## SnF4(001) slab, reaction Sn* + CO(g) → Sn(CO)* at a top Sn atom (originally bonded to 6 F), 1.65 nm² cell
HSE06-D3(BJ)//r2SCAN+rVV10 results
remark: not checked against measurements; a state may be metastable
energy change on ligand uptake: 0.44 eV

## F-covered monoclinic HfO2(-111), 18.3 F atoms/nm², reaction Hf(CH3CN)* + CH3CN(g) → Hf(CH3CN)2* at a top Hf atom (originally bonded to 6 F; already out on the surface, 6.3 Å from its lattice site), in a rebuilt form of the surface, 1.31 nm² cell
HSE06-D3(BJ)//r2SCAN+rVV10 results
remark: not checked against measurements; the surface has many rebuilt forms, and lower ones may exist; the surface is metastable, as it has a lower form
energy change on ligand uptake: -1.65 eV

## CoCl2(10-14) with one added CoCl2 unit, reaction Co* + Cl* + Hhfac(g) → Co(hfac)* + HCl(g) at the added Co atom (originally bonded to 4 Cl), 1.49 nm² cell
r2SCAN+rVV10 results
remark: not checked against measurements
energy change on ligand uptake: -0.72 eV

## fluorinated (111) surface of cubic bixbyite In2O3, 3.4 F atoms/nm², reaction InI2* + F* + SiI4(g) → InI3* + SiFI3(g) at a top In atom (originally bonded to 3 O and 3 F), 1.78 nm² cell
HSE06-D3(BJ)//r2SCAN+rVV10 results
remark: not checked against measurements; a state may be metastable
energy change on ligand uptake: -1.10 eV

## ZnF2(101), reaction Zn* + F* + Al(CH3)3(g) → Zn(CH3)* + AlF(CH3)2(g) at a top Zn atom (originally bonded to 5 F), 1.32 nm² cell
r2SCAN+rVV10 results
remark: not checked against measurements
energy change on ligand uptake: -0.09 eV

## Cl-terminated (-111) surface of monoclinic HfO2 with 9.2 Cl atoms per nm², reaction Hf* + dmpe(g) → Hf(dmpe)* (dmpe = 1,2-bis(dimethylphosphino)ethane) at a top Hf atom (originally bonded to 4 O and 3 Cl), 1.31 nm² cell
RPBE//r2SCAN+rVV10 results
remark: not checked against measurements; includes the strain of a crowded layer; may include a rearrangement of the surface
energy change on ligand uptake: -2.76 eV

## bare amorphous Al2O3 surface, reaction AlCl3(CO)* + CO(g) → AlCl3(CO)2* at a top Al atom (originally bonded to 3 O), 1.11 nm² cell
HSE06-D3(BJ)//r2SCAN+rVV10 results
remark: not checked against measurements; a state may be metastable; one patch of a glass that a learned potential made
energy change on ligand uptake: 0.30 eV

## sixfold-coordinated site on GaF3(01-12), reaction Ga(NMe2)* + F* + HNMe2(g) → Ga(NMe2)2* + HF(g) at a top Ga atom (originally bonded to 6 F), 2.01 nm² cell
r2SCAN+rVV10 results
remark: not checked against measurements; a state may be metastable
energy change on ligand uptake: 0.41 eV

## MnCl2(10-14), reaction Mn(acnac)* + Cl* + Hacnac(g) → Mn(acnac)2* + HCl(g) (acnac = 4-iminopent-2-en-2-olate) at a top Mn atom (originally bonded to 5 Cl), 1.58 nm² cell
HSE06-D3(BJ)//r2SCAN+rVV10 results
remark: not checked against measurements
energy change on ligand uptake: 0.46 eV

## LaCl3(10-10) slab, reaction La(CF3COO)2* + Cl* + CF3COOH(g) → La(CF3COO)3* + HCl(g) at a top La atom (originally bonded to 8 Cl), 1.96 nm² cell
HSE06-D3(BJ)//r2SCAN+rVV10 results
remark: not checked against measurements
energy change on ligand uptake: 0.03 eV

## CuCl(110), reaction Cu(SMe2)* + SMe2(g) → Cu(SMe2)2* at a top Cu atom (originally bonded to 3 Cl), 1.60 nm² cell
r2SCAN+rVV10 results
remark: not checked against measurements; the whole slab distorted, so it may not be the real surface
energy change on ligand uptake: -0.96 eV

## bare bixbyite Y2O3(111), reaction YCl3(NH3)* + NH3(g) → YCl3(NH3)2* at a top Y atom (originally bonded to 5 O), 1.94 nm² cell
ωB97M-V//r2SCAN+rVV10 results
remark: not checked against measurements; a state may be metastable
energy change on ligand uptake: -0.45 eV

## ScF3(100) (5-fold-coordinated site), reaction Sc(CF3COO)* + F* + CF3COOH(g) → Sc(CF3COO)2* + HF(g) at a top Sc atom (originally bonded to 5 F), 1.62 nm² cell
HSE06-D3(BJ)//r2SCAN+rVV10 results
remark: not checked against measurements; a state may be metastable; includes a rearrangement of the surface
energy change on ligand uptake: -0.04 eV

## MgCl2(10-14) slab, reaction Mg* + SMe2(g) → Mg(SMe2)* at a top Mg atom (originally bonded to 5 Cl), 1.56 nm² cell
rev-vdW-DF2//r2SCAN+rVV10 results
remark: not checked against measurements
energy change on ligand uptake: -0.84 eV

## amorphous-state HfOF2, reaction HfH3* + F* + SiH4(g) → HfH4* + SiH3F(g) at a top Hf atom (originally bonded to 6 F), 1.39 nm² cell
ωB97M-V//r2SCAN+rVV10 results
remark: not checked against measurements; one site of one small amorphous model
energy change on ligand uptake: 0.71 eV

## amorphous ZrF4, reaction Zr(C2H5)3* + F* + C2H6(g) → Zr(C2H5)4* + HF(g) at a top Zr atom (originally bonded to 6 F), 1.39 nm² cell
ωB97M-V//r2SCAN+rVV10 results
remark: not checked against measurements; one site of one small amorphous model
energy change on ligand uptake: 3.08 eV

## CdF2(111) slab, reaction Cd* + F* + HNMe2(g) → Cd(NMe2)* + HF(g) at a top Cd atom (originally bonded to 7 F), 1.50 nm² cell
RPBE//r2SCAN+rVV10 results
remark: not checked against measurements; a state may be metastable
energy change on ligand uptake: 1.46 eV

## GaN(0001), with three F for every four top Ga atoms, reaction Ga* + F* + SiI4(g) → GaI* + SiFI3(g) at a top Ga atom (originally bonded to 3 N and 3 F), 1.40 nm² cell
HSE06-D3(BJ)//r2SCAN+rVV10 results
remark: not checked against measurements; the polar slab has an unscreened field
energy change on ligand uptake: -1.60 eV

## LiF(100) slab, reaction Li* + F* + CH3SH(g) → Li(SCH3)* + HF(g) at a top Li atom (originally bonded to 5 F), 1.18 nm² cell
r2SCAN+rVV10 results
remark: not checked against measurements
energy change on ligand uptake: 1.55 eV

## AlN(0001) with 0.75 ML F (relative to top-layer Al), reaction Al(OCH3)* + F* + Si(CH3)3(OCH3)(g) → Al(OCH3)2* + SiF(CH3)3(g) at a top Al atom (originally bonded to 3 N and 3 F), 1.33 nm² cell
HSE06-D3(BJ)//r2SCAN+rVV10 results
remark: not checked against measurements; a state may be metastable; the polar slab has an unscreened field
energy change on ligand uptake: -0.61 eV

## β-Si3N4(0001) facet functionalized with F at 6.0/nm² and NH at 6.0/nm², reaction Si* + F* + Zn(C2H5)2(g) → Si(C2H5)* + ZnF(C2H5)(g) at a top Si atom (originally bonded to 3 N and 1 F), 1.50 nm² cell
rev-vdW-DF2//r2SCAN+rVV10 results
remark: not checked against measurements
energy change on ligand uptake: 0.35 eV

## BaF2(111) slab, reaction Ba* + F* + Ga(NMe2)3(g) → Ba(NMe2)* + GaF(NMe2)2(g) at a top Ba atom (originally bonded to 7 F), 1.48 nm² cell
RPBE//r2SCAN+rVV10 results
remark: not checked against measurements
energy change on ligand uptake: 1.68 eV

## 6-fold site of α-AlF3(01-12), reaction Al* + F* + Zn(C2H5)2(g) → Al(C2H5)* + ZnF(C2H5)(g) at a top Al atom (originally bonded to 6 F), 1.92 nm² cell
ωB97M-V//r2SCAN+rVV10 results
remark: not checked against measurements
energy change on ligand uptake: 0.83 eV

## a-SiO2 with 1.4 free OH/nm², reaction Si(acnac)* + Hacnac(g) → Si(acnac)2* + H* (on O) (acnac = 4-iminopent-2-en-2-olate) at a top Si atom (originally bonded to 4 O), 1.45 nm² cell
RPBE//r2SCAN+rVV10 results
remark: not checked against measurements; a state may be metastable; another Si also takes a fifth neighbour, which the equation doesn't show; one patch of a glass that a learned potential made; the site is in a strained three-membered ring; the surface is metastable, as it has a lower form
energy change on ligand uptake: -0.09 eV

## δ-ZnCl2(100), reaction Zn(OH)* + Cl* + H2O(g) → Zn(OH)2* + HCl(g) at a top Zn atom (originally bonded to 4 Cl), 1.82 nm² cell
rev-vdW-DF2//r2SCAN+rVV10 results
remark: not checked against measurements; a state may be metastable
energy change on ligand uptake: 0.45 eV

## bare (110) surface of rutile TiO2, reaction Ti(acnac)* + Hacnac(g) → Ti(acnac)2* + H* (on O) (acnac = 4-iminopent-2-en-2-olate) at a top Ti atom (originally bonded to 5 O), 1.15 nm² cell
ωB97M-V//r2SCAN+rVV10 results
remark: not checked against measurements; a state may be metastable; crowded by its periodic images; sensitive to the slab's thickness
energy change on ligand uptake: -0.50 eV

## fluorinated (110) surface of rutile SnO2 bearing 9.3 F atoms per nm², reaction Sn* + DME(g) → Sn(DME)* (DME = 1,2-dimethoxyethane) at a top Sn atom (originally bonded to 5 O and 1 F), 1.29 nm² cell
RPBE//r2SCAN+rVV10 results
remark: not checked against measurements; a state may be metastable; sensitive to the slab's thickness
energy change on ligand uptake: 2.19 eV

## CrF3(01-12) (5-fold-coordinated site), reaction Cr* + F* + HCl(g) → CrCl* + HF(g) at a top Cr atom (originally bonded to 5 F), 1.27 nm² cell
RPBE//r2SCAN+rVV10 results
remark: not checked against measurements; a state may be metastable
energy change on ligand uptake: 0.10 eV

## β-ZrF4 (-111) surface, reaction Zr(OCH3)3* + F* + CH3OH(g) → Zr(OCH3)4* + HF(g) at a top Zr atom (originally bonded to 6 F), 1.80 nm² cell
rev-vdW-DF2//r2SCAN+rVV10 results
remark: not checked against measurements; a state may be metastable
energy change on ligand uptake: 0.44 eV

## HfF4(-111) slab, reaction Hf* + F* + SiCl4(g) → HfCl* + SiFCl3(g) at a top Hf atom (originally bonded to 6 F), 1.78 nm² cell
rev-vdW-DF2//r2SCAN+rVV10 results
remark: not checked against measurements
energy change on ligand uptake: -0.24 eV

## NiCl2(10-14) with one added NiCl2 unit, reaction Ni(THF)* + THF(g) → Ni(THF)2* at the added Ni atom (originally bonded to 4 Cl), 1.44 nm² cell
ωB97M-V//r2SCAN+rVV10 results
remark: not checked against measurements
energy change on ligand uptake: -1.21 eV

## pristine hexagonal La2O3(0001), reaction La* + Hacnac(g) → La(acnac)* + H* (on O) (acnac = 4-iminopent-2-en-2-olate) at a top La atom (originally bonded to 6 O), 1.20 nm² cell
HSE06-D3(BJ)//r2SCAN+rVV10 results
remark: not checked against measurements
energy change on ligand uptake: -1.67 eV